r2SCAN meta-GGA run on CuMn2Se4 (space group #227) finished: theoretical density = 5.69 g/cm^3, energy relative to the most stable decomposition products = -38 meV per atom, cohesive energy of the solid = 3.57 eV/atom, total density of states (TDOS) at EF = 0.41 per eV per atom
r2SCAN meta-GGA run on V2O5 (space group Fdd2) finished: theoretical density = 2.38 g/cm^3, cohesive energy of the solid = 5.79 eV/atom [lab value: V2O5 (Pmmn): cohesive energy = 5.6292 eV per atom (0 K); V2O5 (orthorhombic, Pmmn): density = 3.35 g/cm³]
r2SCAN+rVV10 run on YFeB (space group #129) finished: theoretical density = 5.47 g/cm^3, energy relative to the most stable decomposition products = 13 meV per atom, cohesive energy of the solid = 5.51 eV/atom, total density of states (TDOS) at EF = 0.58 per eV per atom
r2SCAN+rVV10 run on PbSn3O8 (space group P21/c) finished: theoretical density = 7.69 g/cm^3, cohesive energy of the solid = 4.74 eV/atom
r2SCAN+U run on NaCuMnO4 (space group #6) finished: theoretical density = 4.28 g/cm^3
vdW-DF-cx run on Na2ZrN2 (space group #164) finished: theoretical density = 3.21 g/cm^3, energy relative to the most stable decomposition products = 107 meV per atom, total density of states (TDOS) at EF = 0.26 per eV per atom
r2SCAN meta-GGA run on YMgFe2S4 (space group #46) finished: theoretical density = 4.13 g/cm^3, energy relative to the most stable decomposition products = 182 meV per atom, cohesive energy of the solid = 4.57 eV/atom
r2SCAN+rVV10 run on LaAs2 (space group #14) finished: theoretical density = 6.37 g/cm^3, energy relative to the most stable decomposition products = -30 meV per atom, cohesive energy of the solid = 4.70 eV/atom [lab value: LaAs2 (high-temperature LaAs2 type (above 750 C), C2/c): density = 6.389 g/cm³ (B2/b setting, gamma = 135.16 deg, X-ray diffraction)]
r2SCAN+U+rVV10 run on AgMnCl3 (space group #148) finished: theoretical density = 4.06 g/cm^3, energy relative to the most stable decomposition products = 20 meV per atom
r2SCAN meta-GGA run on Na3TiF6 (space group #14) finished: theoretical density = 3.05 g/cm^3, energy relative to the most stable decomposition products = -17 meV per atom, cohesive energy of the solid = 4.61 eV/atom
r2SCANh run on spinel LiNi2O4 finished: theoretical density = 4.92 g/cm^3
r2SCAN meta-GGA run on cubic Sr2NiIrO6 finished: theoretical density = 7.18 g/cm^3, energy relative to the most stable decomposition products = 6 meV per atom, cohesive energy of the solid = 5.17 eV/atom
r2SCAN meta-GGA run on Cs2MnSnCl6 (space group #225) finished: theoretical density = 3.58 g/cm^3, energy relative to the most stable decomposition products = 17 meV per atom, cohesive energy of the solid = 3.36 eV/atom
r2SCAN+U run on MnNpF7 (space group #74) finished: theoretical density = 4.15 g/cm^3, total density of states (TDOS) at EF = 0.61 per eV per atom
r2SCAN meta-GGA run on MnNb4N5 (space group #8) finished: theoretical density = 7.77 g/cm^3, energy relative to the most stable decomposition products = 18 meV per atom, cohesive energy of the solid = 6.47 eV/atom, total density of states (TDOS) at EF = 0.15 per eV per atom
r2SCAN meta-GGA run on ZrAl4C4 (space group #160) finished: theoretical density = 3.86 g/cm^3, energy relative to the most stable decomposition products = 101 meV per atom, cohesive energy of the solid = 5.92 eV/atom, total density of states (TDOS) at EF = 0.26 per eV per atom
DFT (PBE) run on HfTaSi (space group #62) finished: theoretical density = 12.10 g/cm^3, cohesive energy of the solid = 7.06 eV/atom, total density of states (TDOS) at EF = 0.54 per eV per atom
DFT (PBE) run on CaPtSi3 (space group #107) finished: theoretical density = 5.93 g/cm^3, energy relative to the most stable decomposition products = -24 meV per atom, cohesive energy of the solid = 4.87 eV/atom, total density of states (TDOS) at EF = 0.30 per eV per atom
r2SCAN meta-GGA run on ZnS2O7 (space group #15) finished: theoretical density = 3.17 g/cm^3, energy relative to the most stable decomposition products = 7 meV per atom, cohesive energy of the solid = 4.16 eV/atom
DFT (PBE) run on CaRh6As4 (space group #187) finished: theoretical density = 9.11 g/cm^3, energy relative to the most stable decomposition products = -44 meV per atom, cohesive energy of the solid = 5.02 eV/atom, total density of states (TDOS) at EF = 0.51 per eV per atom
r2SCAN meta-GGA run on LuHfCo6B4 (space group #191) finished: theoretical density = 10.18 g/cm^3, energy relative to the most stable decomposition products = 33 meV per atom, cohesive energy of the solid = 5.78 eV/atom, total density of states (TDOS) at EF = 0.41 per eV per atom
r2SCAN+rVV10 run on Rb2TlInSe4 (space group I-42m) finished: theoretical density = 5.54 g/cm^3, energy relative to the most stable decomposition products = 2 meV per atom, cohesive energy of the solid = 3.15 eV/atom
r2SCAN meta-GGA run on Mn13Fe4Co3B19 (space group #1) finished: theoretical density = 6.75 g/cm^3, energy relative to the most stable decomposition products = 41 meV per atom, cohesive energy of the solid = 5.30 eV/atom, total density of states (TDOS) at EF = 0.39 per eV per atom
r2SCAN+rVV10 run on La6OsBi2 (space group #189) finished: theoretical density = 8.32 g/cm^3, energy relative to the most stable decomposition products = 55 meV per atom, cohesive energy of the solid = 4.99 eV/atom, total density of states (TDOS) at EF = 0.78 per eV per atom
r2SCAN+rVV10 run on Au3ScCl6 (space group C2/m) finished: theoretical density = 5.93 g/cm^3, energy relative to the most stable decomposition products = 57 meV per atom, cohesive energy of the solid = 3.49 eV/atom
r2SCAN+U run on CaFeO3 (space group #146) finished: theoretical density = 4.04 g/cm^3, energy relative to the most stable decomposition products = 99 meV per atom
r2SCAN+rVV10 run on ZnAl2Te4 (space group Pmm2) finished: theoretical density = 4.87 g/cm^3, cohesive energy of the solid = 3.25 eV/atom [lab value: ZnAl2Te4 (phase not stated): density = 4.95 g/cm³ (structure assignment uncertain)]
r2SCAN meta-GGA run on MgTi4N2 (space group #166) finished: theoretical density = 4.25 g/cm^3, energy relative to the most stable decomposition products = 66 meV per atom, cohesive energy of the solid = 5.47 eV/atom, total density of states (TDOS) at EF = 0.85 per eV per atom
r2SCAN+D4 run on (SO2)(SOF2) (space group #1) finished: theoretical density = 2.07 g/cm^3
DFT (PBE) run on Sn4As3 (space group #166) finished: theoretical density = 6.35 g/cm^3, energy relative to the most stable decomposition products = -26 meV per atom, cohesive energy of the solid = 3.16 eV/atom, total density of states (TDOS) at EF = 0.31 per eV per atom
r2SCAN+rVV10 run on Zr3Te4S (space group #166) finished: theoretical density = 6.27 g/cm^3, energy relative to the most stable decomposition products = 33 meV per atom, cohesive energy of the solid = 5.12 eV/atom, total density of states (TDOS) at EF = 0.27 per eV per atom
r2SCAN meta-GGA run on Y2NbReN6 (space group P21) finished: theoretical density = 7.34 g/cm^3, energy relative to the most stable decomposition products = 30 meV per atom, cohesive energy of the solid = 6.22 eV/atom